PBE+U gives Nb2Ni3O9Zn (P3c1) a lattice parameter a of 5.197 angstrom and a lattice parameter c of 14.25 angstrom.
DFT-PBE predicts that O6Si2Sn (C222) has a distance from Sn to its farthest first-shell neighbor of 1.944 angstrom.